Calculated properties

diffusion of the interstitial B along the Σ7 (321)[-111] symmetric tilt grain boundary in CsCl-type RuAl / r2SCAN meta-GGA (remark: not checked against measurements) / segregation energy referenced to the identical defect in bulk RuAl (negative values favor segregation) -1.47 eV
diffusion of the interstitial H along the coincidence interface of RuAl(110) with Ti-terminated TiN(111), matched at 13:21 surface cells, rotated by 11.3°, TiN strained by 1.7% and -1.2% / RPBE (remark: the same calculation in r2SCAN missed its lab check; an idealized interface) / segregation energy referenced to the identical defect in bulk RuAl (negative values favor segregation) -0.61 eV